First-principles data

Sb3AsTe3 in C2/m, neutral point defect Sb_As, simulation box of 42 atoms; HSE12s; density of states within about 0.4 eV of the Fermi energy 0.120 states/eV per atom
TiAl7 in C2/m; HISS; density of states within about 0.4 eV of the Fermi energy 0.383 states/eV per atom
Sr3Ti2AlO9 in P-3m1, W substituting for Ti, 1 in 6; PBEsol; density of states within about 0.4 eV of the Fermi energy 0.257 states/eV per atom
AmCl3 in P63/m, neutral Li interstitial, 24-atom cell; PBEsol+SOC (remark: doubtful); density of states within about 0.4 eV of the Fermi energy 1.159 states/eV per atom
RhAl2 in P-62m, Pd substituting for Rh (site 1 of 2), 16.7% Pd; rMS-RPBEl; density of states within about 0.4 eV of the Fermi energy 0.284 states/eV per atom
tantalum sulfide Ta3S4 in P63/m; HSE06; density of states within about 0.4 eV of the Fermi energy 0.275 states/eV per atom
gold silver indium antimonide Au7AgIn2Sb2 in C2/m, point defect Ge_Sb, 1 out of 4; PBEsol; density of states within about 0.4 eV of the Fermi energy 0.386 states/eV per atom
Ta-Co-Al compound TaCo4Al3 in I4/mmm; HSE06; density of states within about 0.4 eV of the Fermi energy 0.271 states/eV per atom; spin polarisation near the Fermi level -16.42 %; largest local magnetic moment (spin contribution) 1.024 μB
zirconium molybdenum silicide Zr2Mo3Si4 in P21/c; PBEsol; density of states within about 0.4 eV of the Fermi energy 0.580 states/eV per atom; Voigt–Reuss–Hill shear modulus 107.7 GPa; Young's modulus (Voigt–Reuss–Hill average) 274.1 GPa; Poisson's ratio (Hill) 0.273; longitudinal sound speed in the polycrystalline material 7.023 km s⁻¹; transverse sound velocity vt of the polycrystalline aggregate 3.924 km s⁻¹
Si5C in P-4m2, neutral point defect V_Si (site 3 of 6), simulation box of 48 atoms; r2SCAN (remark: doubtful); density of states within about 0.4 eV of the Fermi energy 0.122 states/eV per atom
Ca5Cu2Cd in Fmmm, Li substituting for Cd, 1 in 4; PBEsol; density of states within about 0.4 eV of the Fermi energy 0.717 states/eV per atom
magnesium manganese indium sulfide MgMnIn4S8 in R3m, point defect Hg_In (4-fold site), 1 out of 8; optB86b-vdW (remark: not the ground state); density of states within about 0.4 eV of the Fermi energy 0.156 states/eV per atom; spin polarisation near the Fermi level 67.73 %; total spin magnetic moment of the cell 8.994 μB; largest local magnetic moment (spin contribution) 4.092 μB
tungsten ruthenium silicide WRu3Si2 in P4/mmm; r2SCAN; density of states within about 0.4 eV of the Fermi energy 0.388 states/eV per atom
Ti-Ta-Sn compound TiTaSn4 in I4/mcm, vanadium-for-Ta substitution, 1 out of 4; PBEsol; density of states within about 0.4 eV of the Fermi energy 0.696 states/eV per atom
Mg-Ti-Ir-Rh compound MgTiIrRh in F-43m; r2SCAN-L; density of states within about 0.4 eV of the Fermi energy 0.261 states/eV per atom
CuSbTe in P213; r2SCAN+SOC; density of states within about 0.4 eV of the Fermi energy 0.502 states/eV per atom
uranium molybdenum carbide UMoC2 in Pnma, point defect W_Mo, doped with 12.5% tungsten; PBEsol; density of states within about 0.4 eV of the Fermi energy 0.928 states/eV per atom
hexagonal zirconium monoxide, point defect Lu_Zr (6-fold site), 1 out of 18; HSE06; density of states within about 0.4 eV of the Fermi energy 0.109 states/eV per atom
CaMnIn5 in P4/mmm; LDA; density of states within about 0.4 eV of the Fermi energy 0.553 states/eV per atom; largest local magnetic moment (spin contribution) 3.317 μB
Mo-Co-Pt-Al compound Mo3Co2PtAl2 in Pm; HLE17; density of states within about 0.4 eV of the Fermi energy 0.937 states/eV per atom
VWGeSi3 in Amm2, point defect Fe_W, 1 out of 6; r2SCAN; density of states within about 0.4 eV of the Fermi energy 0.316 states/eV per atom
V-Ir compound VIr3 in Pm-3m; HISS; density of states within about 0.4 eV of the Fermi energy 0.316 states/eV per atom
La-Ag-In-Al compound La2Ag3InAl4 in P-4m2, point defect Li_Ag (5-fold site), 1 out of 12; PBEsol; density of states within about 0.4 eV of the Fermi energy 0.485 states/eV per atom
yttrium zirconium oxide Y3ZrO in R-3m, point defect Ti_Zr, 1 out of 7; r2SCAN+D3(BJ)-ATM; density of states within about 0.4 eV of the Fermi energy 0.900 states/eV per atom; spin polarisation near the Fermi level -11.87 %; total spin magnetic moment of the cell 9.493 μB; largest local magnetic moment (spin contribution) 2.321 μB
zirconium titanium nitride ZrTi2N3 in P-3m1, point defect C_N (site 2 of 4), 1 out of 24; r2SCAN+D3(BJ)-ATM; density of states within about 0.4 eV of the Fermi energy 0.370 states/eV per atom
Ba2Ir2BSn2 in C2/m, Pb substituting for Sn, 1 in 8; PBEsol; density of states within about 0.4 eV of the Fermi energy 0.436 states/eV per atom
cobalt zirconium silicide Co2ZrSi2 in I4/mmm; AM05; density of states within about 0.4 eV of the Fermi energy 0.570 states/eV per atom
Sc2V2GeSi in P4mm, point defect Hf_Sc (5-fold site), doped with 12.5% hafnium; r2SCAN; density of states within about 0.4 eV of the Fermi energy 0.626 states/eV per atom; spin polarisation near the Fermi level -0.78 %; total spin magnetic moment of the cell 4.661 μB; largest local magnetic moment (spin contribution) 0.295 μB
Pt-Ag-Ga compound Pt2AgGa2 in P4/mbm; r2SCAN; density of states within about 0.4 eV of the Fermi energy 0.219 states/eV per atom
barium gold germanide Ba2Au5Ge3 in P-4m2; vdW-DF2; density of states within about 0.4 eV of the Fermi energy 0.347 states/eV per atom
Np-Pd-Al compound NpPd5Al2 in I4/mmm; MS-PBEl (remark: not the ground state); density of states within about 0.4 eV of the Fermi energy 0.654 states/eV per atom; spin polarisation near the Fermi level 62.02 %; largest local magnetic moment (spin contribution) 3.322 μB
nickel gallium silicide Ni5Ga2Si in I4/mmm, neutral point defect V_Si, simulation box of 32 atoms; BEEF-vdW (remark: doubtful: the average over energy may be far from the value at the Fermi level itself, and can even change the other way); density of states within about 0.4 eV of the Fermi energy 0.783 states/eV per atom